First-principles data

Compound  Case  Method  Remark  Harmonic wavenumber (intensity-weighted mean) [cm-1]
(101) surface of α-cristobalite SiO2 with 4.9 Q³ silanols/nm²  band of the C-C stretch of CH3 bonded to C (mixed with the rock of CH3 bonded to C; skeletal bend at C bonded to three C and O; the higher in wavenumber of 2 such; 2 modes per cell) at the reacting site after the step O-HfCl3* + tBuOH → O-HfCl2(OtBu)* + HCl (earlier: HfCl4 binds at O-H and loses Cl as HCl), simulation cell of 1.6 nm²  rev-vdW-DF2  such values missed their lab check in r2SCAN+rVV10; the product may have lower forms  1230